Calculated properties

PBEsol predicts that MoPt (space group P-3m1) has an enthalpy of formation of 0.07 eV/atom. PET-OMat-S (machine-learned potential) gives InGaS3 (space group R3c, No. 161) an enthalpy of formation of -0.49 eV/atom. Experimentally, WSe2 (P63/mmc) has a formation enthalpy of -185.5 kJ/mol (powder, 298.15 K, fluorine combustion calorimetry). MACE-MPA-0 (machine-learned potential) gives Td-WSe2 (remark: doubtful: it includes the strain energy of another functional's geometry) an enthalpy of formation of -0.46 eV/atom. PBE predicts that TiTaB2 (space group R-3m, No. 166) has an enthalpy of formation of -0.52 eV/atom.